a single Al adatom at a B step (with a triangular microfacet), with Ni in every second site of its edge, of Al(111) was studied in RPBE (remark: the same calculation in r2SCAN+rVV10 missed its lab check on barriers; the adatom is metastable, as it's lower once it enters or rearranges the surface; the clean slab's structure differs between functionals; the added element's arrangement is assumed), where its step-edge diffusion barrier (hopping along the step's foot) equals 0.570 eV.